Simulation summary

Calculations on Ir2CuAl8 (space group #71) with DFT-r2SCAN yield a formation energy of -0.51 eV per atom.

With r2SCAN+rVV10, we obtain for SrAuBi (space group #194) a formation energy of -0.83 eV per atom.

Calculations on C5H5AgO4 (space group C2/c) with r2SCAN+rVV10 yield a formation energy of -0.54 eV per atom.

Calculations on CsCuSbSe3 (space group #11) with r2SCAN+rVV10 yield a formation energy of -0.59 eV per atom.

Calculations on C18H18N4O6 (space group #1) with r2SCAN+rVV10 yield a formation energy of -0.20 eV per atom.

With DFT-r2SCAN, we obtain for Rb4MgH6 (space group #128) a formation energy of -0.25 eV per atom.

Calculations on C15H9Br3N2O2 (space group #1) with r2SCAN+rVV10 yield a formation energy of -0.09 eV per atom.

With DFT-r2SCAN, we obtain for Ta2Ir2SnSi (space group #6) a formation energy of -0.70 eV per atom.

With r2SCAN+rVV10, we obtain for Rb3Ca2PaSe6 (space group #12) a formation energy of -1.86 eV per atom.

With r2SCAN+rVV10, we obtain for TiNb2Te4Se2 (space group #160) a formation energy of -0.74 eV per atom.

Calculations on Rb3Bi(PO4)2 (space group #164) with DFT-r2SCAN yield a formation energy of -2.26 eV per atom.

With r2SCAN+rVV10, we obtain for Ba3Ge2As4 (space group #15) a formation energy of -0.88 eV per atom.

Calculations on Pd2SnO6 (space group #12) with r2SCAN+rVV10 yield a formation energy of -0.89 eV per atom.

With DFT-r2SCAN, we obtain for RbLiLa2O4 (space group #63) a formation energy of -2.93 eV per atom.

Calculations on C6H12O6 (space group P-1) with r2SCAN+rVV10 yield a formation energy of -0.61 eV per atom.

Calculations on KTlWF6 (space group #163) with r2SCAN+U yield a formation energy of -2.66 eV per atom.